First-principles data

When the Sb4 Sc5 Te1(1 0 0) surface [I4/m] (outermost layer half a layer of ScTe, subsurface ScSb) is calculated with r²SCAN+rVV10, the work function Φ is 3.77 eV.

We ran r²SCAN+rVV10 on F3 In1 Mg1 [C2/m] and found that its layer thickness z<sub>max</sub> − z<sub>min</sub> from atomic coordinates is 5.90 Å, its layer-to-layer distance in the crystal is 8.41 Å and its shortest distance between atoms in adjacent layers is 3.44 Å.

We ran r²SCAN with HSE06 band edges on a C dopant on an As site in As1 Cd1 Ga1 S1 [R3m] (Δμ at the growth limit of lowest defect ΔH<sub>f</sub>) and found that its formation energy for E<sub>F</sub> in the middle of the band gap is 2.30 eV.

We ran r²SCAN+rVV10 with HSE06 band edges on a H interstitial defect in 4H-GaSe and found that its (1+/1-) charge transition level above the VBM is 0.73 eV and its (1+/1-) charge transition level below the CBM is 1.13 eV.